DFT results

Q: What does r2SCAN ΔSCF on r2SCAN+rVV10 geometries give for a surface W atom (bonded to H and 10 W, and to Cl of the adsorbate; level with the adsorbate-free surface's top heavy atom) beside reacted HCl (split into Cl (on W) and H (on W)) on bare (110)-oriented tungsten surface (adsorption density 0.88 nm⁻²) (remark: its lab check passed, but had no case like this; other products may be lower)?
A: The binding energy of the W 4f7/2 photoemission line (zero at the Fermi level, calibrated using one measured line) is 31.33 eV, the tungsten 4f7/2 core-electron binding energy shift (ΔCEBE) from the same level in the substrate is -0.06 eV, the initial-state contribution to the W 4f7/2 core-level shift relative to the substrate peak is 0.16 eV and the final-state contribution to the W 4f7/2 core-level shift relative to the substrate peak is -0.22 eV.